formula	space group	functional	remark	energy of mixing from AlP and GaP in the F-43m structure [meV/atom]
ordered Al0.75Ga0.25P	P-43m, no. 215	HSE06	doubtful: it includes the strain energy of another functional's geometry	1.783